Calculations on dizinc stannate in Pbam, #55 with vdW-DF2 yield a volume of 12.7 Å^3/atom.
With DFT-r2SCAN, we obtain for Ca3Ga6BiSb2 in C2/m a lowest optical-branch frequency at the BZ center (negative for an imaginary mode) of -38.53 cm^-1.
With WC, we obtain for MoSi2-type Au2Al in I4/mmm (+1% biaxial strain in the (001) plane) a calculated energy gap of 0.00 eV. In the lab, unstrained Au2Al (phase not stated) shows a band gap of 0 eV (metallic, no gap).
Calculations on PbCsSe3 in P-1, #2 with DFT-r2SCAN yield a volume of 38.7 Å^3/atom.